Relaxed structures from a DFT study of N on C's site next to Sn on C's site in C (Fd-3m)

They can include metastable forms and reference structures, such as a clean host or a free molecule. Learned potentials proposed many of the starting structures, and made any amorphous part.

A periodic cell (C254NSn, charge +1), relaxed in HSE06:
256
Lattice="-7.0913 7.0913 7.0913 7.0913 -7.0913 7.0913 7.0913 7.0913 -7.0913" pbc="T T T"
C 6.201 6.203 -6.2
C 7.085 5.322 -5.317
C 5.317 7.091 -5.314
C 6.202 4.432 -4.431
C 4.433 6.205 -4.43
C 3.549 3.547 -3.544
C 7.086 3.546 -3.546
C 5.318 5.319 -3.546
C 3.552 7.098 -3.544
C 2.668 2.663 -2.656
C 4.434 4.432 -2.66
C 7.971 4.434 -2.663
C 2.673 6.219 -2.659
C 6.204 6.204 -2.662
C 4.435 7.98 -2.662
C 3.549 1.774 -1.772
C 7.086 1.771 -1.772
C 5.319 3.539 -1.779
C 8.86 3.548 -1.774
C 1.794 3.557 -1.763
C 3.551 5.323 -1.773
C 7.09 5.314 -1.779
C 1.777 7.098 -1.773
C 5.319 7.091 -1.777
C 3.545 8.865 -1.777
C 10.572 1.747 -1.708
C 2.664 0.89 -0.884
C 6.201 0.886 -0.886
C 4.434 2.658 -0.887
C 7.972 2.654 -0.885
C 2.671 4.438 -0.88
C 6.204 4.418 -0.901
C 0.893 6.217 -0.88
C 4.437 6.203 -0.891
C 2.657 7.982 -0.892
C 9.701 0.883 -0.837
C 0.93 2.664 -0.842
C -0.001 0 0.005
C 3.546 0.006 -0.003
C 7.084 0.001 0.004
C 10.625 -0.01 0.021
C 1.795 1.777 0.023
C 5.318 1.773 0
C 8.838 1.769 0.026
C 3.551 3.544 0.004
C 7.091 3.54 -0.005
C 0.009 3.557 0.021
C 1.777 5.323 0.004
C 5.322 5.293 -0.025
C -0.001 7.098 0.004
C 3.543 7.093 -0.004
C 1.752 8.866 -0.02
C 6.208 6.156 0.837
C 2.617 9.757 0.845
C 2.652 -0.875 0.88
C 6.2 -0.881 0.885
C 9.744 -0.893 0.898
C 0.888 0.89 0.892
C 4.432 0.889 0.887
C 7.963 0.886 0.901
C 11.519 0.883 0.896
C -0.884 2.663 0.896
C 2.671 2.659 0.899
C 6.204 2.656 0.886
C 9.746 2.656 0.894
C 0.892 4.438 0.898
C 4.435 4.425 0.883
C 7.983 4.42 0.88
C -0.887 6.219 0.901
C 2.661 6.207 0.889
C 0.88 7.982 0.885
C 4.441 7.98 0.872
C 0.875 11.53 0.88
C 5.344 7.026 1.708
C 3.486 8.888 1.714
C 3.537 -1.752 1.764
C 7.089 -1.769 1.77
C 10.638 -1.776 1.779
C 1.769 0.005 1.774
C 5.317 0.005 1.773
C 8.859 0 1.779
C 0 1.774 1.777
C 3.551 1.774 1.779
C 7.084 1.772 1.779
C 10.636 1.772 1.777
C -1.772 3.547 1.777
C 1.776 3.544 1.779
C 5.319 3.541 1.772
C 8.867 3.54 1.774
C -0.001 5.323 1.779
C 3.544 5.312 1.772
C 7.101 5.297 1.762
C -1.772 7.098 1.779
C 1.769 7.093 1.77
C -0.005 8.865 1.773
C -1.775 10.631 1.779
C 1.751 10.646 1.764
C 9.757 -2.656 2.663
C 2.617 -2.617 2.652
C 6.203 -2.645 2.669
C 0.875 -0.876 2.658
C 4.429 -0.876 2.657
C 7.979 -0.881 2.664
C -0.888 0.888 2.661
C 2.659 0.889 2.66
C 6.202 0.889 2.662
C 9.75 0.887 2.662
C -2.657 2.657 2.661
C 0.886 2.658 2.662
C 4.434 2.657 2.662
C 7.977 2.657 2.661
C -0.887 4.432 2.662
C 2.655 4.425 2.663
C 6.208 4.423 2.656
C -2.657 6.205 2.661
C 0.881 6.203 2.664
C 4.432 6.186 2.659
C -0.889 7.98 2.662
C 2.644 7.98 2.669
C -2.658 9.748 2.662
C 0.875 9.753 2.657
C 3.486 -3.486 3.522
C 1.752 -1.752 3.544
C 5.319 -1.758 3.547
C 8.889 -1.747 3.55
C -0.005 0.005 3.545
C 3.545 0.005 3.545
C 7.091 0.005 3.547
C -1.773 1.772 3.546
C 1.772 1.773 3.546
C 5.318 1.773 3.546
C 8.864 1.773 3.546
C -3.54 3.54 3.545
C -0.007 3.539 3.547
C 3.544 3.541 3.547
C 7.091 3.542 3.545
C -1.773 5.319 3.546
C 1.747 5.293 3.55
C 5.317 5.306 3.545
C -3.542 7.091 3.545
C -0.005 7.091 3.547
C -1.774 8.864 3.546
C 1.757 8.863 3.547
C 7.156 -3.481 3.572
C 3.48 7.026 3.572
C 4.441 -2.645 4.43
C 8.026 -2.61 4.436
C 2.657 -0.881 4.428
C 6.209 -0.876 4.437
C 0.886 0.886 4.429
C 4.435 0.889 4.43
C 7.978 0.89 4.432
C -0.889 2.656 4.43
C 2.658 2.656 4.432
C 6.203 2.658 4.431
C 9.75 2.659 4.429
C -2.659 4.432 4.429
C 0.871 4.418 4.432
C 4.428 4.423 4.435
C 7.979 4.427 4.429
C -4.427 6.203 4.429
C -0.89 6.204 4.432
C 2.609 6.156 4.436
C 6.201 6.189 4.429
C -2.658 7.979 4.431
C 0.876 7.973 4.437
C -0.889 9.747 4.43
C 2.644 9.741 4.43
C 6.397 -4.221 4.625
C 4.221 7.785 4.625
C 3.543 -1.769 5.317
C 7.102 -1.75 5.33
C 1.777 0.001 5.312
C 5.319 0.005 5.319
C 0 1.771 5.314
C 3.552 1.772 5.312
C 7.086 1.774 5.314
C -1.774 3.546 5.314
C 1.767 3.54 5.318
C 5.317 3.542 5.319
C 8.86 3.545 5.313
C -3.545 5.322 5.313
C -0.007 5.314 5.318
C 3.534 5.297 5.328
C 7.09 5.314 5.318
C -5.315 7.092 5.318
C -1.775 7.096 5.314
C 1.75 7.08 5.33
C 7.148 -5.291 5.376
C 5.344 -3.481 5.384
C 5.291 7.034 5.376
C 6.201 -6.202 6.22
C 4.432 -4.432 6.224
C 2.661 -2.662 6.203
C 0.893 -0.893 6.192
C 4.437 -0.881 6.207
C -0.882 0.881 6.195
C 2.673 0.886 6.191
C 6.204 0.89 6.206
C -2.662 2.662 6.195
C 0.888 2.654 6.2
C 4.433 2.657 6.205
C 7.966 2.66 6.194
C -4.439 4.438 6.194
C -0.891 4.434 6.199
C 2.652 4.42 6.211
C 6.201 4.427 6.207
C -2.661 6.216 6.194
C 0.873 6.198 6.212
C 4.426 6.161 6.249
C 6.208 -2.61 6.254
C 5.317 -5.318 7.104
C 3.544 -3.545 7.098
C 1.777 -1.777 7.087
C 5.322 -1.747 7.117
C 0.011 -0.011 7.069
C 3.551 0 7.086
C -1.772 1.772 7.076
C 1.798 1.769 7.066
C 5.318 1.773 7.091
C -0.002 3.548 7.088
C 3.546 3.54 7.095
C 7.085 3.545 7.088
C -3.555 3.554 7.07
C -5.323 5.323 7.087
C -1.775 5.339 7.071
C 1.768 5.314 7.096
C 5.314 5.296 7.114
C 0.935 0.883 7.928
C -2.667 4.474 7.936
C 4.435 -2.656 7.985
C 2.671 -0.892 7.971
C 4.434 0.887 7.978
C -0.889 2.65 7.964
C 2.666 2.656 7.974
C 6.202 2.659 7.978
C 0.884 4.429 7.981
C 4.432 4.42 7.99
C 0.065 1.747 8.8
C -1.797 3.605 8.805
C 3.551 -1.776 8.866
C 1.794 -0.01 8.853
C 3.549 1.772 8.863
C 1.779 3.546 8.864
C -0.694 0.694 9.54
N -2.854 2.854 9.556
C 0.93 -0.93 9.745
C 2.668 0.883 9.747
C 2.671 -2.672 9.751
C 0.905 2.659 9.751
C 1.795 -1.795 10.633
C 0.057 -0.058 10.61
C 1.785 1.773 10.637
Sn -1.757 1.756 10.653
C 0.901 0.889 11.521
C 0.883 -0.883 13.293

A periodic cell (C254NSn, net moment 1 μB), relaxed in HSE06:
256
Lattice="-7.0913 7.0913 7.0913 7.0913 -7.0913 7.0913 7.0913 7.0913 -7.0913" pbc="T T T"
C 6.203 6.202 -6.201
C 7.09 5.321 -5.317
C 5.317 7.091 -5.316
C 6.206 4.431 -4.432
C 4.433 6.205 -4.431
C 6.199 7.981 -4.43
C 4.432 9.748 -4.429
C 5.319 5.317 -3.548
C 3.552 7.097 -3.545
C 5.315 8.864 -3.544
C 2.664 2.661 -2.66
C 4.434 4.426 -2.667
C 7.974 4.439 -2.665
C 2.672 6.215 -2.662
C 6.204 6.205 -2.663
C 4.433 7.979 -2.66
C 2.661 9.751 -2.658
C 5.321 3.536 -1.784
C 1.787 3.553 -1.768
C 8.868 3.552 -1.782
C 3.55 5.311 -1.784
C 7.091 5.315 -1.78
C 1.776 7.095 -1.775
C 5.317 7.087 -1.777
C 3.545 8.863 -1.773
C 1.773 10.635 -1.771
C 10.577 1.75 -1.718
C 2.66 0.892 -0.888
C 6.204 0.891 -0.89
C 13.289 0.889 -0.88
C 0.918 2.661 -0.853
C 4.433 2.657 -0.891
C 7.978 2.657 -0.89
C 2.666 4.43 -0.887
C 6.206 4.414 -0.904
C 0.89 6.214 -0.881
C 4.433 6.181 -0.908
C 2.658 7.972 -0.894
C 6.203 7.974 -0.888
C 4.429 9.75 -0.885
C 9.704 0.886 -0.845
C 3.544 0.012 -0.006
C 7.088 0.008 0.002
C 10.627 -0.008 0.017
C 14.179 0.001 0.001
C 1.788 1.777 0.016
C 5.319 1.775 -0.003
C 8.843 1.772 0.021
C 12.407 1.774 0.007
C 3.548 3.54 -0.001
C 7.094 3.539 -0.009
C 0.004 3.553 0.016
C 1.771 5.312 0
C 5.322 5.284 -0.031
C -0.004 7.095 0.004
C 3.545 7.054 -0.03
C 7.099 7.079 -0.02
C 1.755 8.863 -0.017
C 5.306 8.859 0.002
C 0 10.635 0.001
C 6.209 6.145 0.836
C 2.652 -0.866 0.88
C 6.206 -0.867 0.883
C 9.746 -0.889 0.896
C 0.884 0.892 0.888
C 4.432 0.894 0.884
C 7.968 0.892 0.898
C 11.52 0.884 0.892
C -0.888 2.661 0.892
C 2.666 2.658 0.894
C 6.206 2.657 0.884
C 9.749 2.658 0.891
C 0.885 4.43 0.894
C 4.434 4.419 0.88
C 7.985 4.42 0.88
C -0.89 6.215 0.9
C 2.653 6.186 0.882
C 4.423 7.925 0.853
C 0.878 7.972 0.886
C 2.648 9.723 0.876
C -0.886 9.751 0.889
C 0.888 11.523 0.887
C 3.409 8.678 1.638
C 5.344 7.006 1.7
C 10.638 -1.775 1.777
C 3.535 -1.732 1.763
C 7.109 -1.74 1.774
C 1.765 0.012 1.772
C 5.319 0.015 1.772
C 8.867 0.01 1.778
C -0.004 1.774 1.775
C 3.548 1.777 1.776
C 7.088 1.776 1.778
C 10.637 1.774 1.776
C -1.777 3.544 1.777
C 1.771 3.54 1.777
C 5.32 3.539 1.77
C 8.869 3.541 1.774
C -0.012 5.311 1.779
C 3.541 5.3 1.769
C 7.101 5.293 1.761
C -1.773 7.097 1.78
C 1.741 7.054 1.773
C -0.001 8.863 1.773
C -1.772 10.632 1.778
C 1.776 10.637 1.779
C 6.385 7.783 2.452
C 9.755 -2.655 2.661
C 2.615 -2.589 2.663
C 6.235 -2.593 2.665
C 0.871 -0.867 2.66
C 4.431 -0.86 2.659
C 7.991 -0.865 2.662
C 2.656 0.894 2.66
C 6.205 0.896 2.662
C 9.754 0.891 2.662
C 0.881 2.657 2.662
C 4.433 2.658 2.661
C 7.98 2.659 2.661
C -0.895 4.426 2.662
C 2.651 4.419 2.662
C 6.208 4.42 2.656
C -2.659 6.205 2.662
C 0.864 6.181 2.661
C 4.429 6.173 2.657
C 8.016 6.163 2.656
C 2.625 7.925 2.652
C -0.888 7.979 2.662
C -2.658 9.748 2.66
C 0.887 9.75 2.658
C 3.52 -3.394 3.545
C 1.746 -1.736 3.545
C 8.887 -1.748 3.548
C -0.009 0.009 3.545
C 3.544 0.015 3.547
C 7.097 0.015 3.549
C 1.768 1.775 3.547
C 5.319 1.777 3.547
C 8.867 1.776 3.548
C -3.541 3.541 3.547
C -0.012 3.536 3.549
C 3.542 3.539 3.548
C 7.093 3.542 3.547
C -1.776 5.317 3.548
C 5.316 5.301 3.545
C 7.137 7.038 3.517
C -3.544 7.091 3.546
C -0.005 7.087 3.545
C -1.772 8.864 3.544
C 1.774 8.859 3.535
Sn 5.237 8.87 3.465
C -3.543 10.635 3.543
C 0.001 10.636 3.543
C 7.145 -3.482 3.567
C 5.329 -1.729 3.557
C 1.741 5.284 3.55
C 3.472 7.006 3.572
C 8.019 -2.615 4.434
C 2.655 -0.867 4.434
C 6.213 -0.861 4.441
C 0.882 0.891 4.433
C 4.434 0.896 4.433
C 7.98 0.893 4.433
C -0.893 2.656 4.434
C 2.655 2.657 4.434
C 6.204 2.659 4.432
C -2.661 4.431 4.434
C 0.868 4.414 4.434
C 4.428 4.42 4.437
C 7.981 4.427 4.432
C 2.607 6.145 4.437
C -4.429 6.202 4.431
C -0.891 6.205 4.432
C 6.199 6.19 4.427
C -2.659 7.981 4.428
C 0.884 7.974 4.431
C -0.886 9.747 4.426
C 2.665 9.756 4.416
C 4.437 -2.593 4.464
C 6.364 -4.252 4.592
C 4.224 7.783 4.613
C 7.1 -1.75 5.328
C 3.546 -1.74 5.337
C 1.773 0.008 5.316
C 5.32 0.015 5.325
C -0.006 1.772 5.32
C 3.55 1.776 5.316
C 7.088 1.776 5.316
C -1.777 3.545 5.32
C 1.763 3.539 5.322
C 5.318 3.542 5.322
C -3.545 5.321 5.319
C -0.008 5.315 5.319
C 3.533 5.293 5.33
C 7.09 5.314 5.318
C -1.775 7.1 5.31
C 1.752 7.079 5.327
C -3.545 8.866 5.315
C 0 8.864 5.314
C 7.131 -5.292 5.36
C 5.339 -3.482 5.373
C 5.289 7.038 5.365
C 4.431 -4.43 6.217
C 2.664 -2.654 6.204
C 6.206 -2.615 6.247
C 0.891 -0.89 6.194
C 4.434 -0.865 6.219
C 2.67 0.892 6.196
C 6.205 0.893 6.208
C 0.881 2.657 6.207
C 4.433 2.659 6.208
C 7.969 2.657 6.198
C -4.433 4.432 6.208
C -0.893 4.439 6.202
C 2.652 4.42 6.213
C 6.204 4.427 6.21
C -2.66 6.224 6.191
C 0.874 6.201 6.21
C 4.427 6.163 6.244
C 7.974 6.207 6.203
C 3.545 -3.543 7.095
C 1.776 -1.775 7.088
C 5.319 -1.748 7.115
C 3.55 0.01 7.095
C 1.792 1.772 7.071
C 5.319 1.776 7.095
C -3.541 3.545 7.096
C 3.545 3.541 7.097
C -0.01 3.552 7.097
C -5.32 5.322 7.091
C 1.769 5.316 7.095
C 5.315 5.297 7.112
C -1.775 5.356 7.066
C 0.927 0.886 7.933
C -2.656 4.502 7.934
C 4.433 -2.655 7.984
C 2.668 -0.889 7.975
C 4.433 0.891 7.982
C -0.903 2.664 7.984
C 2.663 2.658 7.977
C 0.885 4.438 7.983
C 4.433 4.421 7.99
C 0.054 1.75 8.805
C -1.775 3.697 8.839
C 3.549 -1.775 8.866
C 1.788 -0.008 8.856
C 3.548 1.774 8.866
C 1.776 3.548 8.864
N -2.761 3.108 9.65
C 2.664 0.884 9.748
C 2.67 -2.67 9.752
C 0.898 2.661 9.751
C 1.793 -1.794 10.634
C 1.779 1.774 10.635
C 0.892 0.889 11.517
C 1.773 0.001 12.407

A periodic cell (C254NSn, charge -1), relaxed in HSE06:
256
Lattice="-7.0913 7.0913 7.0913 7.0913 -7.0913 7.0913 7.0913 7.0913 -7.0913" pbc="T T T"
C 7.089 5.319 -5.313
C 5.319 7.091 -5.319
C 6.206 4.429 -4.427
C 4.438 6.21 -4.432
C 6.199 7.978 -4.434
C 3.548 3.549 -3.545
C 7.095 3.545 -3.544
C 5.32 5.319 -3.545
C 3.553 7.1 -3.547
C 7.082 7.097 -3.546
C 5.317 8.862 -3.547
C 2.659 2.662 -2.659
C 4.433 4.43 -2.662
C 7.98 4.435 -2.66
C 2.669 6.222 -2.664
C 6.203 6.205 -2.659
C 4.434 7.98 -2.661
C 2.666 9.745 -2.659
C 3.547 1.772 -1.773
C 5.32 3.535 -1.784
C 8.876 3.543 -1.779
C 3.544 5.318 -1.78
C 7.09 5.315 -1.774
C 5.315 7.089 -1.775
C 3.546 8.863 -1.775
C 1.782 10.623 -1.766
C 2.675 0.887 -0.869
C 4.432 2.654 -0.894
C 7.986 2.657 -0.892
C 2.656 4.431 -0.889
C 6.203 4.411 -0.905
C 0.885 6.219 -0.885
C 4.424 6.197 -0.899
C 7.971 6.208 -0.882
C 2.641 7.978 -0.903
C 6.199 7.978 -0.885
C 0.891 9.743 -0.875
C 0.893 13.281 -0.867
C 3.554 0.01 0.006
C 7.095 0.01 -0.008
C 1.764 1.772 -0.004
C 5.321 1.773 -0.005
C 8.871 1.769 -0.007
C 12.41 1.769 -0.01
C 3.539 3.531 -0.01
C 7.095 3.54 -0.007
C 1.762 5.315 -0.004
C 5.316 5.277 -0.034
C 8.861 5.32 0.003
C 0.001 7.099 0.008
C 3.503 7.091 -0.036
C 7.078 7.093 0.005
C 1.777 8.864 0.008
C 5.315 8.866 -0.004
C 0.002 10.616 0.021
C 4.377 7.954 0.841
C 2.657 -0.872 0.887
C 6.209 -0.863 0.875
C 9.755 -0.883 0.886
C 0.877 0.886 0.883
C 4.436 0.892 0.887
C 7.984 0.892 0.88
C 11.525 0.884 0.881
C 2.647 2.652 0.881
C 6.208 2.655 0.881
C 9.756 2.657 0.877
C 0.878 4.428 0.887
C 4.419 4.402 0.873
C 7.977 4.428 0.887
C -0.889 6.219 0.9
C 2.639 6.189 0.88
C 6.176 6.156 0.851
C 0.89 7.977 0.896
C -0.884 9.739 0.902
C 2.668 9.758 0.902
C 0.886 11.519 0.895
C -0.89 13.287 0.892
C 5.119 6.896 1.598
C 10.648 -1.766 1.777
C 3.539 -1.742 1.766
C 7.103 -1.734 1.761
C 1.765 0.008 1.771
C 5.321 0.015 1.77
C 8.872 0.01 1.769
C -0.01 1.769 1.77
C 3.54 1.772 1.77
C 7.096 1.773 1.768
C 10.642 1.773 1.767
C 1.752 3.525 1.771
C 5.315 3.531 1.767
C 8.87 3.54 1.769
C 3.493 5.248 1.764
C -0.006 5.319 1.775
C 7.084 5.304 1.779
C -1.773 7.097 1.782
C 1.772 7.084 1.778
C 0.003 8.86 1.782
C 3.558 8.87 1.797
C -1.772 10.627 1.786
C 1.77 10.647 1.781
C 6.223 -2.594 2.641
C 4.351 6.102 2.625
C 2.624 -2.606 2.659
C 9.769 -2.636 2.659
C 0.873 -0.872 2.661
C 4.43 -0.863 2.657
C 7.989 -0.863 2.654
C 2.652 0.891 2.658
C 6.208 0.894 2.656
C 9.757 0.892 2.655
C 0.871 2.648 2.656
C -2.655 2.655 2.656
C 4.428 2.651 2.657
C 7.983 2.655 2.656
C -0.892 4.429 2.658
C 2.624 4.39 2.655
C 6.203 4.41 2.66
C 9.769 4.411 2.661
C -2.66 6.205 2.661
C 0.88 6.196 2.662
C 8.013 6.156 2.688
C -0.885 7.978 2.665
C 2.668 7.962 2.677
C -2.658 9.747 2.666
C 0.891 9.749 2.664
Sn 5.976 7.989 2.888
C 3.491 -3.447 3.536
C 7.147 -3.443 3.546
C 1.752 -1.744 3.545
C 5.319 -1.734 3.545
C 8.887 -1.739 3.544
C 3.54 0.013 3.546
C 7.094 0.015 3.543
C 1.764 1.77 3.545
C 5.319 1.772 3.545
C 8.869 1.773 3.543
C -3.535 3.535 3.544
C -0.013 3.535 3.545
C 3.535 3.527 3.545
C 7.096 3.531 3.548
C -1.774 5.319 3.544
C 1.742 5.282 3.546
C 5.315 5.275 3.549
C 8.898 5.277 3.548
C -3.544 7.089 3.548
C 0.001 7.091 3.545
C -1.771 8.862 3.547
C 1.782 8.861 3.545
C 3.502 7.001 3.565
C 7.266 6.896 3.745
C 6.212 -4.206 4.447
C 4.419 -2.599 4.445
C 8.012 -2.605 4.431
C 2.648 -0.867 4.436
C 6.207 -0.863 4.434
C 0.878 0.889 4.434
C 4.432 0.892 4.432
C 7.977 0.892 4.428
C -0.894 2.656 4.431
C 2.653 2.651 4.432
C 6.207 2.651 4.436
C -2.657 4.43 4.431
C 0.868 4.416 4.428
C 4.426 4.406 4.438
C 7.99 4.402 4.445
C 2.619 6.148 4.429
C -4.42 6.197 4.44
C -0.886 6.21 4.426
C -2.658 7.98 4.429
C 0.891 7.975 4.43
C -0.884 9.746 4.427
C 2.681 9.75 4.412
C 6.239 6.102 4.513
C 4.36 7.744 4.503
C 8.863 -3.535 5.313
C 3.537 -1.741 5.327
C 7.098 -1.742 5.325
C 1.765 0.009 5.322
C 5.318 0.013 5.324
C 8.858 0.01 5.31
C -0.006 1.774 5.319
C 3.547 1.771 5.317
C 7.094 1.772 5.323
C -1.774 3.549 5.315
C 1.766 3.538 5.316
C 5.319 3.527 5.328
C -3.539 5.318 5.32
C -0.004 5.325 5.307
C 3.536 5.287 5.327
C -1.772 7.1 5.31
C 1.771 7.08 5.313
C 3.584 8.82 5.28
C 0.006 8.864 5.313
C 5.328 -3.447 5.373
C 7.1 5.248 5.371
C 5.299 7.001 5.362
C -5.283 7.091 5.361
C 4.452 -4.433 6.183
C 7.962 -4.424 6.196
C 2.661 -2.654 6.203
C 6.205 -2.606 6.239
C 4.428 -0.867 6.216
C 2.664 0.892 6.2
C 6.206 0.891 6.212
C -2.66 2.662 6.205
C 0.884 2.663 6.199
C 4.432 2.651 6.211
C -4.429 4.431 6.208
C 2.655 4.418 6.209
C 6.209 4.39 6.24
C -0.887 4.455 6.186
C 4.435 6.148 6.245
C -2.655 6.222 6.195
C 0.886 6.208 6.2
C -0.883 7.983 6.198
C 2.668 7.974 6.196
C 6.187 7.962 6.196
C 3.551 -3.549 7.079
C 7.083 -3.535 7.094
C 5.319 -1.744 7.112
C 3.542 0.009 7.099
C 1.787 1.773 7.077
C 5.318 1.77 7.1
C 3.547 3.538 7.098
C -3.541 3.556 7.092
C -0.004 3.582 7.062
C -5.315 5.315 7.102
C 1.776 5.324 7.088
C 5.317 5.282 7.121
C -1.772 5.352 7.068
C 3.55 7.08 7.093
C 7.086 7.084 7.091
C -0.876 2.714 7.943
C -2.659 4.487 7.943
C 6.2 -4.433 7.972
C 4.433 -2.656 7.975
C 2.654 -0.884 7.984
C 0.899 0.911 7.965
C 4.43 0.889 7.986
C 2.665 2.663 7.98
C 4.436 4.416 7.996
C 0.892 4.453 7.972
C 0.105 1.915 8.759
C -1.773 3.648 8.808
C 5.316 -3.547 8.86
C 3.546 -1.776 8.865
C 1.768 0.002 8.877
C 3.545 1.774 8.87
C 1.802 3.582 8.868
C 0.921 2.714 9.74
C -2.674 2.885 9.743
C 2.658 0.887 9.756
C 1.776 1.775 10.64
N -1.82 2.438 10.684
C 0.932 0.862 11.578
C -0.025 1.779 12.397
